Task: estimate the binary-encounter-Bethe (BEB) theory on G0W0 levels//ωB97X-D3(BJ) result for gaseous SiMe2(nPr) (name: dimethyl(propyl)silicon) (remark: not checked against measurements).
Answer: electron energy at the peak of the ionisation cross section 68 eV

Task: estimate the r2SCAN+rVV10 with PBEsol's Born charges and ε∞ result for NaCl-type ZnO with 4 Be substituted for Zn per 16 formula units (one quasi-random cell, stress-free, space group P1, pseudocubic axes a ≤ b ≤ c, single domain at 0 K and fixed strain) (remark: this method missed its lab check; the rock-salt cell is probably only metastable; the rock-salt cell is far from its ideal form; functionals give different forms of the rock-salt cell).
Answer: smallest principal static dielectric constant ε_s,min 15.3, intermediate principal value of the static permittivity tensor 22.5 and largest eigenvalue of the static dielectric tensor 35.7

Task: estimate the dielectric-dependent r2SCAN hybrid on r2SCAN geometries result for In on Si's site at the Si core of the Lomer edge dislocation in SiC in F-43m (Burgers vector 1/2⟨110⟩, line along ⟨110⟩, glide plane (001), core structure: 5/7 ring, one defect per 12.3 Å of line) (remark: the same calculation in r2SCAN missed its lab check in Si; the crystal between the cell's cores is strongly sheared).
Answer: binding energy to the dislocation in charge state -1 (positive = attractive) 1.77 eV

Q: What does LC-ωPBE-D3(BJ)/SMD//B3LYP-D4 give for the aqueous cleavage of the Si-Si bond of SiF3-SiH2OH (a cluster model of silicon) by OH⁻ (3 further explicit waters, etchant at 1 mol/L, associative path) (remark: this method missed its lab check)?
A: The ΔG of the product complex vs. separated reactants (25 °C) is -183.2 kJ mol⁻¹.

Q: What does transition-state theory on rev-vdW-DF2//r2SCAN+rVV10 give for the ligand transfer F* + TiCl4 → Cl* + TiFCl3, which hands Cl to a top Ca atom (originally bonded to 7 F) on CaF2(111) (1.52 nm² cell) (remark: r2SCAN+rVV10 missed its lab check on barriers; a higher saddle may lie on the way)?
A: The log10 of the gas-surface reaction rate per open site in s⁻¹ at 1 Torr and 150 °C, gas phase as the initial state is -0.2, the log10 of the gas-surface reaction rate per open site in s⁻¹ at 1 Torr and 250 °C, gas phase as the initial state is -0.2, the log10 of the gas-surface reaction rate per open site in s⁻¹ at 1 Torr and 350 °C, gas phase as the initial state is -0.2, the log10 of the unimolecular rate constant in s⁻¹ at 150 °C, adsorbed state to transition state is 2.7, the log10 of the unimolecular rate constant in s⁻¹ at 250 °C, adsorbed state to transition state is 4.4 and the log10 of the unimolecular rate constant in s⁻¹ at 350 °C, adsorbed state to transition state is 5.5.

Task: estimate the rev-vdW-DF2 result for the band of the twist of CH2 bonded to two C (mixed with the wag of CH2 bonded to two C; the higher in wavenumber of 2 such; one mode per cell) at the reacting site after the step Ru(chd)(CO)3 → Ru(chd)(CO)2* + CO (chd = 1,3-cyclohexadiene) on hydroxylated α-cristobalite SiO2(101) (single silanols, 4.9 OH/nm²) (1.6 nm² cell) (remark: not checked against measurements; the product may have lower forms).
Answer: infrared intensity I_⊥ (per cell, field perpendicular to the surface plane) 0.4 km/mol

Task: estimate the BEEF-vdW on rescaled rev-vdW-DF2 geometries result for inward transport of hydrogen atoms at the (10-11)-oriented ruthenium surface (1.5 H atoms/nm², from its most stable site on the surface to that up to 2.15 Å deep) (remark: the same calculation in rev-vdW-DF2 missed its lab check).
Answer: overall energy barrier without zero-point correction 1.50 eV

Q: What does optB88-vdW//rev-vdW-DF2 give for the formation of Ni(CH2CHCH2)* and cyclo[CCHCHCHCH]* from Ni(cyclo[CCHCHCHCH])(CH2CHCH2)* on the Ni2Al3(10-11) surface terminated by Al atoms (remark: this method puts whole depositions too far uphill; an adsorbate's ring lies on the surface, and has nearly left its metal)?
A: The energy of reaction with all species adsorbed separately is -0.30 eV.